Calculated properties

Lu3AsS3 in Pm-3m by r2SCAN+rVV10 => calculated VBM–CBM gap 0.48 eV
Cr2Pt2N in P63/mmc by DFT (PBEsol) => compression modulus 308 GPa
BeIr₂SrB in No. 107, neutral strontium vacancy (VSr) by r2SCAN meta-GGA => total magnetic moment change ΔM upon vacancy formation 0.00 μB
TiHf₁₁Mg₁₁NaB₄₈ in No. 191 by DFT (PBEsol) => shear modulus of elasticity 144 GPa, Young modulus 343 GPa